Crystal & Method & Remark & Hopping barrier along the easiest diffusion direction [eV] \\
\hline
single Mo atom adsorbed on a pseudomorphic Nb bilayer on W(110) & PBEsol & not checked against measurements; the added element's arrangement is assumed & 0.261 \\